First-principles data

transition-state theory on rev-vdW-DF2//r²SCAN+rVV10 (no better than guessing on published processes) gives the initial uptake of HfCl4 after the inhibitor (dimethylamino)trimethylsilane (100 Pa; a full layer wherever it stays) on pair of bare Co(0001) and, as its reference, amorphous SiO2 with 4.1 OH/nm² (precursor pressure at the surface 10 Pa) (remark: this method missed its lab check on sticking probabilities; first steps on ideal surfaces, not a film's selectivity; one patch of a glass that a learned potential made; the slab has a lower form; this approach missed its lab check on selectivity; uptake on Co(0001) is rough; uptake on SiO2 may be too high) a base-10 logarithm of the uptake rate on Co(0001) relative to SiO2 at 150 °C of 15.8 and a base-10 logarithm of the uptake rate on Co(0001) relative to SiO2 at 250 °C of 14.3.

DFT-r2SCAN gives O-vacancy defect near the interface of an amorphous HfO2 film on amorphous InGaZnO4 (5.6 Å into the amorphous HfO2 from interface 2, total charge +2, reaction: H in the O vacancy + H on a nearby anion → the vacancy + H2) (remark: one path at one site in one model; the H2 is bound to the site; an end point may not be fully relaxed; may include a change elsewhere in the stack; the path dips below its end; the reactants have a lower arrangement; only H's modes are counted, with one too many at the saddle; not checked against measurements) a ZPE correction to the forward barrier (H) of 0.014 eV, a ΔZPE of the forward barrier for D of 0.010 eV, a ΔZPE‡_rev (H) of 0.081 eV, a zero-point shift of the backward barrier, ²H of 0.057 eV, a reaction ZPE change, products minus reactants, with ¹H of -0.067 eV and a ΔE_ZPE (reaction, D) of -0.047 eV.

LAK on r²SCAN geometries predicts that an O atom (bonded to 2 In and 2 Zn; 3.24 Å from the defect) at an O vacancy holding one H (charge +1; as H on metal; the missing O was bonded to 2 In and 2 Zn; nearest metals Zn at 1.9 Å, In at 2.0 Å, In at 2.2 Å, Zn at 2.4 Å and Zn at 3.0 Å) in non-crystalline In–Ga–Zn oxide with [In]:[Ga]:[Zn] = 5:1:6 (remark: such values missed their lab check; a learned potential made the glass) has a ¹⁷O quadrupole coupling constant (C_Q) of 2.77 MHz.

r²SCAN+rVV10 gives a short-circuited metal-ferroelectric-metal capacitor of P4mm BaTiO3(001) with NiO2-terminated LaNiO3(001) as the metal (BaO-terminated film of 17 cation planes, cubic perovskite LaNiO3 electrodes coherently strained to the film, sharp interfaces, monodomain) (remark: not checked against measurements) a second in-plane principal strain ε2 of the electrode lattice-matched to the film (tension positive) of 4.5 % and a first principal strain ε1 of the electrode lattice-matched to the film (tension positive) of 4.5 %.